DFT results

With r2SCAN+rVV10, we obtain for TiCl4 adsorbed on the clean m-ZrO2(-111) surface (not dissociated, surface concentration 0.75E14 cm-2) a deformation energy of the surface of 1.91 eV, a deformation energy of the adsorbate of 2.49 eV, an interaction energy of the deformed adsorbate and surface of -7.45 eV, a nonlocal dispersion term of the adsorption energy of -0.59 eV, a zero-point energy change on adsorption of 0.03 eV and a highest harmonic wavenumber of the adsorbate of 808 cm-1.
With r2SCAN+rVV10, we obtain for Mo_1 on clean ZrN(100) (remark: this method missed its lab check on metal adatoms; the program warned about an electronic state) an adsorption energy from the free atom (negative if bound) of -2.611 eV.
Calculations on off-center Cl_Lu in LuSi (Cmcm) with RPBE (remark: not checked against measurements) yield a formation energy relative to that of Cl's most stable site (extreme Lu-rich limit, where a native defect costs no energy) of 5.24 eV, a formation energy relative to that of Cl's most stable site (extreme Si-rich limit, where a native defect costs no energy) of 0.00 eV and a formation energy relative to that of Cl's most stable site (chemical potentials midway between their two extremes) of 2.16 eV.
With r2SCAN-D4//ωB97X-D3(BJ), we obtain for gaseous Ta(OEt)3 (name: triethoxotantalum) (remark: not checked against measurements) a vertical ionization energy of 5.44 eV and an adiabatic ionization energy of 5.32 eV.
Calculations on WO2Cl2 (Pmc21) with rev-vdW-DF2 (remark: not checked against measurements; has imaginary modes) yield a harmonic free energy of formation at 200 °C (from solid W and O2 gas at 1 bar and Cl2 gas at 1 bar) of -1.401 eV/atom, a harmonic free energy of formation at 300 °C (from solid W and O2 gas at 1 bar and Cl2 gas at 1 bar) of -1.336 eV/atom and a harmonic free energy of formation at 400 °C (from solid W and O2 gas at 1 bar and Cl2 gas at 1 bar) of -1.272 eV/atom.
Calculations on the reaction [C11H19O2]* + HfCp(NMe2)3 → NMe2* + [C11H19O2]Hf(C5H5)(NMe2)2 (HfCp(NMe2)3 = (cyclopentadienyl)tris(dimethylamido)hafnium) at a full inhibitor layer of 2,2,6,6-tetramethyl-3,5-heptanedione (enol) (bound by Hthd + OH* → C11H19O2* + H2O; 1.4 per nm²) on OH-terminated amorphous SiO2 (4.1 OH nm⁻²) (1.45 nm² surface unit cell) with optB88-vdW//r2SCAN+rVV10 (remark: not checked against measurements; from a constrained structure, not a true saddle; one patch of a glass that a learned potential made; the reference layer relaxed to a lower form; the slab has a lower form) yield a transition-state energy (relative to the separated reactants) of 3.00 eV and an activation barrier (from the adsorbed state) of 4.21 eV.
With LAK with a full core hole on r2SCAN geometries, we obtain for an O atom (neighbours Ga at 1.82 Å (which has 3 O), Ga at 1.89 Å (4 O), In at 2.22 Å (5 O); 2.98 Å from the defect) at an O vacancy (charge +2; the missing O was bonded to 1 Ga and 2 Zn; nearest metals Ga at 2.5 Å, Zn at 2.8 Å, Zn at 2.9 Å, In at 3.0 Å and Ga at 3.7 Å) in amorphous InGaZnO4 of low density (4.75 g/cm³) (1 eV broadening, energy scale calibrated to ZnO's measured peak) (remark: such values missed their lab check; a learned potential made the glass) an onset of the O K-edge absorption (where the cross-section reaches 0.25 Mb) of 531.76 eV, a centroid of the O K-edge absorption (over 528 to 548 eV) of 538.45 eV, a peak energy of the O K-edge absorption (1st of 4 peaks) of 532.9 eV, a peak energy of the O K-edge absorption (2nd of 4 peaks) of 536.4 eV, a peak energy of the O K-edge absorption (3rd of 4 peaks) of 539.5 eV and a peak energy of the O K-edge absorption (4th of 4 peaks) of 544.1 eV.
With r2SCAN+rVV10, we obtain for pseudomorphic Os on clean TiC(100) (3 ML) a work function of 4.93 eV, a shortest distance from the first layer to substrate C of 1.98 Å, a Bader charge per atom of the first layer of -0.13 e, a magnitude of the top layer's Hirshfeld spin moment per atom of 1.00 μB and a top layer's d-band centre relative to the Fermi level of -1.39 eV.
Calculations on As on Hf's site in monoclinic HfO2 (P21/c) (net spin 0 μB at charge +1 and 1 μB at charge 0) with r2SCAN (remark: one charge is never the lowest (negative U)) yield a mass-weighted displacement ΔQ between the charge states (+1/0) of 4.61 amu^½ Å and a largest displacement of an atom between the charge states (+1/0) of 0.46 Å.
With rev-vdW-DF2, we obtain for bond cleavage in CHNH2* yielding CNH2* and H* on the Mo/N-terminated (001) facet of β-phase Mo2N a C-H distance in the transition state (breaking bond) of 1.42 Å, a magnitude of the transition state's imaginary frequency (rigid slab) of 660 cm-1, a net Bader charge on the adsorbate in the transition state of -0.84 e and a zero-point correction to the forward barrier of -0.13 eV.
Calculations on an isolated neutral O–Rh atom pair (lowest electronic state found, relative to the separated-atom limit) with scalar-relativistic PBE0 (remark: not checked against measurements) yield an interaction energy (0.15 Å apart) of 11749.2 eV, an interaction energy (0.2 Å apart) of 6861.7 eV, an interaction energy (0.25 Å apart) of 4274.6 eV, an interaction energy (0.3 Å apart) of 2782.5 eV, an interaction energy (0.35 Å apart) of 1892.1 eV and an interaction energy (0.4 Å apart) of 1339.2 eV.
With ωB97M-V//ωB97X-D3(BJ), we obtain for the gas-phase dissociative ionization e⁻ + RuCpEt(CO)2 → RuCp(CO)2 + C2H5⁺ + 2 e⁻ (remark: not checked against measurements) a thermochemical threshold energy at 0 K of 10.20 eV.
With ωB97M-V//ωB97X-D3(BJ), we obtain for gaseous CdI (name: cadmium monoiodide) a change in the cation's energy on relaxing from the neutral's geometry of -0.04 eV and a change in the anion's energy on relaxing from the neutral's geometry of -0.34 eV.
With HSE06 on r2SCAN+rVV10 geometries, we obtain for P21/c ZrO2 with 3.12% of the cations replaced by Ca, charge-balanced by O vacancies at 1.56% site concentration (unstressed, disorder represented by a single Zr31CaO63 quasirandom cell) (remark: not checked against measurements) a highest filled level relative to the polar Pca21 phase's (aligned at the anions) of 0.00 eV and a lowest empty level relative to the polar Pca21 phase's (aligned at the anions) of 0.17 eV.
Calculations on the three-pulse thermal ALD process for NbSi2 with NbCl5 first, SiHCl3 second and H2 third on Si-terminated NbSi2(10-12) (doses: 10 Pa for 2 s then 100 Pa for 10 s then 100 Pa for 10 s, with 5 s purges) with a mean-field microkinetic model on rev-vdW-DF2 (worse than guessing on published processes) (remark: this model missed its lab check; some by-products' volatility is assumed; saturation is unsure, as dense layers rebuild the surface; no growth of NbSi2, with solid Nb3Cl8 favoured; that may be false, as this functional puts deposition too far uphill) yield a net Nb growth per cycle (100 °C) of 0.00 atoms/nm² and a net Si growth per cycle (100 °C) of -0.0090 atoms/nm².
With HSE06 (relaxed in HSE06), we obtain for an O vacancy in amorphous In-Ga-Zn oxide (In:Ga:Zn = 1:1:2) (mean over samples) (remark: a learned potential made the glass; not checked against measurements) a long-range migration barrier from the deepest site (charge +2) of 1.32 eV.
With scalar-relativistic r2SCAN, we obtain for an isolated neutral H–C atom pair (lowest state found, positive when the dipole vector (− to +) points toward C) a dipole moment (0.25 Å apart) of 0.43 D, a dipole moment (0.3 Å apart) of 0.27 D, a dipole moment (0.35 Å apart) of 0.14 D, a dipole moment (0.4 Å apart) of 0.03 D, a dipole moment (0.45 Å apart) of -0.05 D and a dipole moment (0.5 Å apart) of -0.11 D.
Calculations on a surface Ru atom (bonded to 9 Ru, and to C and Ru of the adsorbate; 0.1 Å below the adsorbate-free surface's top heavy atom) beside reacted tricarbonyl(2,3-dimethylbutadiene)ruthenium (split into C8H10O2Ru (on Ru) and CO (on Ru)) on bare Ru(0001) surface (0.99 nm⁻² coverage) with RPBE ΔSCF on r2SCAN+rVV10 geometries (remark: its lab check passed, but had no case like this; other products may be lower) yield a core-level Ru 3d5/2 binding energy (from the Fermi level, calibrated to one measured line) of 279.72 eV and a core-level Ru 3d5/2 binding-energy shift (relative to the substrate's own line) of -0.28 eV.
Calculations on the gas-phase dissociative electron attachment e⁻ + BCl2(dmp) → BCl(dmp)⁻ (as loosely held pieces) + Cl (dmp: 3-dimethylaminopropyl) with B2GP-PLYP-D3(BJ)//ωB97X-D3(BJ) (remark: not checked against measurements) yield a thermochemical threshold energy at 0 K of 5.45 eV.
With HSE06 on r2SCAN geometries, we obtain for the Si vacancy at the 90° Shockley partial in Si (Fd-3m) (Burgers vector 1/6⟨112⟩, line along ⟨110⟩, glide plane (111), core structure: glide set, with the double-period reconstruction, one defect per 15.4 Å of line) (remark: not checked against measurements) a most stable charge state (at the core, Fermi level at mid-gap) of 0.00 e, a most stable charge state (in the bulk, Fermi level at mid-gap) of 0.00 e, a transition level above the bulk valence band (+2/+1, in the bulk) of 0.08 eV, a transition level above the bulk valence band (+1/0, in the bulk) of 0.12 eV, a transition level above the bulk valence band (0/-1, in the bulk) of 0.79 eV and a transition level above the bulk valence band (-1/-2, in the bulk) of 0.94 eV.
With transition-state theory on rev-vdW-DF2//r2SCAN+rVV10, we obtain for the reaction Mo(NtBu)2(NMe2)2 → Mo(NtBu)2(NMe2)* + NMe2* (Mo(NtBu)2(NMe2)2 = bis(tert-butylimido)bis(dimethylamido)molybdenum) at a full inhibitor layer of pyridine (bound by pyridine → C5H4N* + ½ H2; 4.6 per nm²), less one molecule per cell, on pristine Mo(110) (supercell area 1.54 nm², p_gas = 10 Pa) (remark: not checked against measurements; from a constrained structure, not a true saddle; its electronic state is in doubt; the top may be a constrained point on the way into the layer; with estimated vibrations) a log10 of the net rate per site in s⁻¹, ignoring competing reactions (150 °C) of -25.4, a log10 of the net rate per site in s⁻¹, ignoring competing reactions (250 °C) of -21.8 and a log10 of the net rate per site in s⁻¹, ignoring competing reactions (350 °C) of -19.9.
Calculations on the reaction SiO* → O* + Si* on Si-terminated tetragonal WSi2(112) with rev-vdW-DF2 yield a O-Si distance in the transition state (breaking bond) of 2.49 Å, a magnitude of the transition state's imaginary frequency (rigid slab) of 38 cm-1, a net Bader charge on the adsorbate in the transition state of -1.21 e and a zero-point correction to the forward barrier of -0.02 eV.
With rev-vdW-DF2, we obtain for solid Ga2(OtBu)6 (molecular crystal, space group P-1, 1 formula unit per primitive cell, hypothetical packing copied from the In analogue, an ordered model of a disordered crystal) (remark: this method missed its lab check on differences between like compounds; melting and decomposition are ignored; this method overstates metal-organics' vapor pressures, on average over tenfold; this functional's sublimation energies depend on the pseudopotentials) a log10 of the vapor pressure in Pa (25 °C) of -6.4, a log10 of the vapor pressure in Pa (125 °C) of -0.2, a log10 of the vapor pressure in Pa (175 °C) of 1.9, a log10 of the vapor pressure in Pa (225 °C) of 3.5 and a sublimation temperature at a vapor pressure of 1 Torr of 456 K.
With CCSD(T)//ωB97X-D3(BJ), we obtain for the gas-phase ion-pair formation e⁻ + CH2NMe2 → CH3N(CH)CH3⁺ + H⁻ + e⁻ (parent molecule: dimethylaminomethyl radical) (remark: not checked against measurements) a thermochemical threshold energy at 0 K of 9.71 eV.
Calculations on the reaction Si2H6* → SiH3SiH2* + H* on Si-terminated IrSi(011) (axes b < a < c) with harmonic transition-state theory on rev-vdW-DF2 (remark: this method missed its lab check on barriers; an adsorbate has partly split; it probably has a faster way to split) yield a log10 of the backward rate constant in s⁻¹ (300 °C, per site at unit coverages) of -6.0.
With HSE06 on r2SCAN geometries, we obtain for an O atom (bonded to 1 In and 2 Zn; 2.02 Å from the defect) at interstitial H (charge +1; as a hydroxyl; nearest metals Zn at 2.5 Å, Zn at 2.6 Å, In at 2.6 Å, In at 2.6 Å and In at 2.8 Å) in amorphous 5:1:6 indium-gallium-zinc oxide (remark: such values missed their lab check; a learned potential made the glass) a quadrupole coupling C_Q of ¹⁷O of 4.02 MHz.
With r2SCAN+rVV10, we obtain for a neutral N atom on Si's site in H-covered 4H-SiC(000-1) (0.98 nm² cell) (remark: includes a rearrangement of the surface; the dopant has lost some of that site's bonds) a change in the cell's outward dipole (with N in the second atomic layer, from the slab with N in the sixth atomic layer) of -0.03 e Å and a change in the cell's outward dipole (with N in the fourth atomic layer, from the slab with N in the sixth atomic layer) of -0.02 e Å.
With r2SCAN-D4//ωB97X-D3(BJ), we obtain for the gas-phase ion-pair dissociation e⁻ + SbH2Cl → SbH2⁺ + Cl⁻ + e⁻ (remark: not checked against measurements) a thermochemical threshold energy at 0 K of 8.50 eV.
Calculations on gaseous SbO2Br⁺ (doublet, cation of: bromodioxoantimony) with ωB97X-D3(BJ) yield a harmonic wavenumber (mode 1 of 6 in ascending order) of 118 cm-1, a harmonic wavenumber (mode 2 of 6 in ascending order) of 135 cm-1, a harmonic wavenumber (mode 3 of 6 in ascending order) of 158 cm-1, a harmonic wavenumber (mode 4 of 6 in ascending order) of 319 cm-1, a harmonic wavenumber (mode 5 of 6 in ascending order) of 685 cm-1 and a harmonic wavenumber (mode 6 of 6 in ascending order) of 932 cm-1.
Calculations on H⁺ fragment ion production via e⁻ + AlH(OH) → Al(OH) + H⁺ + 2e⁻ in the gas phase with B2GP-PLYP-D3(BJ)//ωB97X-D3(BJ) (remark: not checked against measurements) yield a thermochemical threshold energy at 0 K of 15.02 eV.
Calculations on the surface step RhF6* + Si* → RhF5* + SiF* on the (111) face of rhodium with rev-vdW-DF2 (remark: this method puts whole depositions too far uphill) yield a reaction energy (each species adsorbed separately) of -2.97 eV.
Calculations on the gas-phase dissociation HfCpBr⁻ → HfBr + Cp⁻ with ωB97M-V//ωB97X-D3(BJ) (remark: not checked against measurements) yield a dissociation energy at 0 K of 3.56 eV.